First-principles data

Compound	Space group	Functional	Remark	Mixing enthalpy with respect to Cm Cd3Hg2Se2Te3 and Cm Zn3Hg2Se2Te3 [meV atom⁻¹]
Zn2CdHg2Se2Te3	Cm	AM05	doubtful: it includes the strain energy of another functional's geometry	0.870
ZnCd2Hg2Se2Te3	Cm	OFR2	doubtful: it includes the strain energy of another functional's geometry	2.857